First-principles data

1. Zr2N2Te (P42/nmc): r2SCAN bulk modulus 119 GPa
2. Zr4O6(OH)4·H2O (C2/c): r2SCAN formation energy -2.54 eV/atom
3. MgF2 (Pnma): r2SCAN+rVV10 density 3.09 g/cm³, energy above competing phases 106 meV/atom, cohesive energy 4.96 eV/atom; vs observed: MgF2 (P42/mnm): cohesive energy = 5.082 eV per atom (atomization energy of the solid, per formula unit); MgF2 (sellaite, P42/mnm): density = 3.148 g/cm³
4. Mo6Se7 (P1): r2SCAN formation energy -0.44 eV/atom
5. Zn2Ge3O8 (Pmn21): r2SCAN formation energy -1.72 eV/atom
6. PtV2O6 (C2/c): r2SCAN+U net magnetic moment 0.00 μB/atom
7. LiSbF6 (R-3): r2SCAN formation energy -2.74 eV/atom
8. Gd4Au2O9 (Pbcn), (011) surface: r2SCAN surface energy 1.30 J/m2